Computed values

At the r2SCAN level, cubic aluminium phosphide (space group No. 216) (fully relaxed (111)[11-2] shear deformation) shows a lowest phonon frequency at 35% shear strain (small-supercell wavevectors, translational modes excluded, negative if imaginary) of 3.25 THz.
According to r2SCAN, tetragonal vanadium trialuminide (space group No. 139) (D0₂₂, uniaxial tension along [100], other stresses relaxed) (remark: run without spin, though a magnetic state lies lower at the highest stress) has a min. phonon freq. (10% tensile strain, small-supercell q-points, excl. Γ acoustic modes, imaginary if < 0) of 3.63 THz and a min. phonon freq. (12.5% tensile strain, small-supercell q-points, excl. Γ acoustic modes, imaginary if < 0) of 2.11 THz.
According to r2SCAN, orthorhombic nickel trialuminide (space group No. 62) (Fe3C type, c < a < b setting, pulled along [001] with all other stress components zero) has a lowest Γ-point optical phonon frequency at 13.8% tension (imaginary given as negative) of 1.89 THz.
According to r2SCAN, cubic yttrium(III) oxide (space group No. 206) (bixbyite-type, [110] tensile loading, all other stress components relaxed) has a lowest Γ-point optical phonon frequency at 15% tension (imaginary given as negative) of 1.78 THz.
At the r2SCAN level, tetragonal magnesium fluoride (space group No. 136) (rutile type, tensile loading in the [100] direction, transverse and shear stresses relaxed) shows a min. phonon freq. (22.5% tensile strain, small-supercell q-points, excl. Γ acoustic modes, imaginary if < 0) of 2.29 THz.
According to r2SCAN, CdTe (space group F-43m) (in uniaxial strain normal to (110), lateral lattice held) (remark: past the first instability in r2SCAN) has a min. phonon freq. (18% tensile strain, small-supercell q-points, excl. Γ acoustic modes, imaginary if < 0) of -0.79 THz.
At the r²SCAN+rVV10 level, orthorhombic phosphorus (space group No. 64) (black-phosphorus type, lattice parameters a < c < b, shear system (010)[101], other five stress components relaxed) shows a lowest phonon frequency at 14% shear strain (small-supercell wavevectors, translational modes excluded, negative if imaginary) of 2.56 THz.
At the r2SCAN level, cubic tungsten (space group No. 223) (A15 phase, under uniaxial tensile stress along [100]) (remark: past the first instability in r2SCAN) shows a min. phonon freq. (15% tensile strain, small-supercell q-points, excl. Γ acoustic modes, imaginary if < 0) of -1.80 THz and a min. phonon freq. (22.5% tensile strain, small-supercell q-points, excl. Γ acoustic modes, imaginary if < 0) of -3.32 THz.
At the r2SCAN level, tetragonal titania (space group No. 136) (rutile structure, shear on the (010) plane in the [001] direction, remaining stresses relaxed to zero) shows a lowest phonon frequency at 1.4% shear strain (small-supercell wavevectors, translational modes excluded, negative if imaginary) of 1.50 THz.
According to r2SCAN, rhombohedral LN (space group No. 161) (LiNbO3-type phase, biaxial tension in (11-20), εxx = εyy, σzz = 0, z normal to the plane) (remark: past the first instability in r2SCAN) has a minimum phonon frequency over q-points commensurate with a small supercell at a biaxial strain of 8% (excluding acoustic modes at Γ, imaginary given as negative) of 2.44 THz and a minimum phonon frequency over q-points commensurate with a small supercell at a biaxial strain of 12% (excluding acoustic modes at Γ, imaginary given as negative) of 1.11 THz.
At the r2SCAN level, InAs (space group F-43m) (in biaxial tension in (110), equal strains in the plane, free along its normal) shows a minimum phonon frequency over q-points commensurate with a small supercell at a biaxial strain of 14% (excluding acoustic modes at Γ, imaginary given as negative) of 1.00 THz.
At the r2SCAN level, cubic boron arsenide (space group No. 216) (under uniaxial strain perpendicular to (100), in-plane lattice parameters fixed) shows a min. phonon freq. (27% tensile strain, small-supercell q-points, excl. Γ acoustic modes, imaginary if < 0) of 3.60 THz.
According to r2SCAN, RhSi (space group P213) (B20 structure, in shear on (001) along [010], other stresses relaxed) has a lowest zone-center optical phonon frequency at 14% shear strain (negative if imaginary) of 2.83 THz.
According to r2SCAN, tetragonal niobium trialuminide (space group No. 139) (D0₂₂ structure, equibiaxial tension in (100), normal direction relaxed) (remark: past the first instability in r2SCAN) has a minimum phonon frequency over q-points commensurate with a small supercell at a biaxial strain of 10% (excluding acoustic modes at Γ, imaginary given as negative) of -1.30 THz.
According to r2SCAN, cubic PdCu (space group No. 221) (fully relaxed (110)[1-11] shear deformation) (remark: past the first instability in r2SCAN) has a lowest phonon frequency at 7% shear strain (small-supercell wavevectors, translational modes excluded, negative if imaginary) of -1.05 THz and a lowest phonon frequency at 8.8% shear strain (small-supercell wavevectors, translational modes excluded, negative if imaginary) of -1.32 THz.
According to r2SCAN, cubic hafnium mononitride (space group No. 225) (under [111] uniaxial tensile stress) (remark: past the first instability in r2SCAN) has a min. phonon freq. (20% tensile strain, small-supercell q-points, excl. Γ acoustic modes, imaginary if < 0) of -2.36 THz, a min. phonon freq. (22.5% tensile strain, small-supercell q-points, excl. Γ acoustic modes, imaginary if < 0) of -4.96 THz, a min. phonon freq. (25% tensile strain, small-supercell q-points, excl. Γ acoustic modes, imaginary if < 0) of -6.84 THz and a min. phonon freq. (37.5% tensile strain, small-supercell q-points, excl. Γ acoustic modes, imaginary if < 0) of -12.37 THz.
At the r²SCAN+rVV10 level, hexagonal tungsten diselenide (space group No. 194) (2H phase, sheared along [-12-10] on (10-10), remaining stresses zero) shows a lowest phonon frequency at 17.5% shear strain (small-supercell wavevectors, translational modes excluded, negative if imaginary) of 0.49 THz.